C3 Sc2 Sn3 Zr4 [C2/c] by r2SCAN meta-GGA => EFG tensor eigenvalue V_zz for Sc 1.56 ×10²¹ V/m², Sc quadrupolar asymmetry parameter η_Q 0.19, magnitude of C_Q(Sc) 8.28 MHz, highest Sc NQR frequency 1.77 MHz
As1 Bi1 S1 Sn1 [Pmm2] by r²SCAN+rVV10 => EFG tensor eigenvalue V_zz for As 1.20 ×10²¹ V/m², As quadrupolar asymmetry parameter η_Q 0.58, magnitude of C_Q(As) 9.03 MHz, highest As NQR frequency 4.76 MHz, EFG tensor eigenvalue V_zz for S -1.52 ×10²¹ V/m², S quadrupolar asymmetry parameter η_Q 0.81
Al1 Sc2 [I4/mmm] by r2SCAN meta-GGA => EFG tensor eigenvalue V_zz for Sc -0.97 ×10²¹ V/m², Sc quadrupolar asymmetry parameter η_Q 0.00, magnitude of C_Q(Sc) 5.16 MHz, highest Sc NQR frequency 1.11 MHz, EFG tensor eigenvalue V_zz for Al -2.07 ×10²¹ V/m², Al quadrupolar asymmetry parameter η_Q 0.00
Li2CaZrCl8 [P-1] by r²SCAN+rVV10 => EFG tensor eigenvalue V_zz for Li 0.08 ×10²¹ V/m², Li quadrupolar asymmetry parameter η_Q 0.28, magnitude of C_Q(Li) 0.077 MHz, highest Li NQR frequency 0.039 MHz, EFG tensor eigenvalue V_zz for Ca -2.90 ×10²¹ V/m², Ca quadrupolar asymmetry parameter η_Q 0.84
Au2 Ba3 Sn2 [C2/m] by r2SCAN meta-GGA => EFG tensor eigenvalue V_zz for Sn 11.6 ×10²¹ V/m², Sn quadrupolar asymmetry parameter η_Q 0.57
Hf1 Ti1 Zr14 [Amm2] by r2SCAN meta-GGA => EFG tensor eigenvalue V_zz for Hf -4.25 ×10²¹ V/m², Hf quadrupolar asymmetry parameter η_Q 0.15, magnitude of C_Q(Hf) 346 MHz, highest Hf NQR frequency 74.0 MHz, EFG tensor eigenvalue V_zz for Ti 0.60 ×10²¹ V/m², Ti quadrupolar asymmetry parameter η_Q 0.98
Gd1 H2 I4 Pu1 [P6̄m2] by r²SCAN+rVV10 => EFG tensor eigenvalue V_zz for Gd 6.08 ×10²¹ V/m², Gd quadrupolar asymmetry parameter η_Q 0.04, magnitude of C_Q(Gd) 187 MHz, highest Gd NQR frequency 93.3 MHz
Ag1 P1 Pt5 [P4/mmm] by r2SCAN meta-GGA => EFG tensor eigenvalue V_zz for Ag 1.41 ×10²¹ V/m², Ag quadrupolar asymmetry parameter η_Q 0.00, EFG tensor eigenvalue V_zz for P 1.05 ×10²¹ V/m², P quadrupolar asymmetry parameter η_Q 0.00
B18 H16 S2 [P2₁/c] by r²SCAN+rVV10 => EFG tensor eigenvalue V_zz for S -3.25 ×10²¹ V/m², S quadrupolar asymmetry parameter η_Q 0.20, magnitude of C_Q(S) 5.46 MHz, highest S NQR frequency 2.75 MHz
TaIrSi [Pnma] by r2SCAN meta-GGA => EFG tensor eigenvalue V_zz for Ta -12.3 ×10²¹ V/m², Ta quadrupolar asymmetry parameter η_Q 0.19, magnitude of C_Q(Ta) 943 MHz, highest Ta NQR frequency 201 MHz, EFG tensor eigenvalue V_zz for Si 0.70 ×10²¹ V/m², Si quadrupolar asymmetry parameter η_Q 0.29
Na1 O6 Ru1 Y2 [P2₁/c] by r2SCAN meta-GGA => EFG tensor eigenvalue V_zz for Ru 2.39 ×10²¹ V/m², Ru quadrupolar asymmetry parameter η_Q 0.99, magnitude of C_Q(Ru) 26.6 MHz, highest Ru NQR frequency 7.03 MHz
Ge1 Ni2 Si1 Y1 [I4mm] by r2SCAN meta-GGA => EFG tensor eigenvalue V_zz for Ge 5.67 ×10²¹ V/m², Ge quadrupolar asymmetry parameter η_Q 0.00, magnitude of C_Q(Ge) 26.9 MHz, highest Ge NQR frequency 4.48 MHz, EFG tensor eigenvalue V_zz for Si 3.12 ×10²¹ V/m², Si quadrupolar asymmetry parameter η_Q 0.00